{"compound": "Cu1 I4 In1", "space_group": "R-3m, #166", "system": "-1.5% biaxial strain in the (0001) plane", "method": "PBE+D3(BJ)", "E_strain [meV atom⁻¹]": 2.165, "avg. in-plane stress (+ = tension) [GPa]": -0.826}
{"compound": "C2 Ti1 V1 W1", "space_group": "R3m, #160", "system": "+2.4% biaxial strain in the (0001) plane", "method": "PET-MAD-S 1.6 (machine-learned potential)", "E_strain [meV atom⁻¹]": 16.53, "avg. in-plane stress (+ = tension) [GPa]": 9.787}
{"compound": "Ba2 O6 Pb1 Ti1", "space_group": "Amm2, #38", "system": "+1.5% biaxial strain in the (001) plane", "method": "r²SCAN", "E_strain [meV atom⁻¹]": 5.266, "avg. in-plane stress (+ = tension) [GPa]": 3.744}
{"compound": "Ge1 Mg1 N2", "space_group": "R3m, #160", "system": "-2% biaxial strain in the (0001) plane", "method": "LDA", "E_strain [meV atom⁻¹]": 10.55, "avg. in-plane stress (+ = tension) [GPa]": -7.524}